Simulation summary

- tin germanide SnGe$_7$ (space group P3m1), neutral Ge vacancy (VGe) (site 5 of 7), Sn-rich limit, 32-atom supercell: GGA-PBE (remark: doubtful) defect formation energy 2.09 eV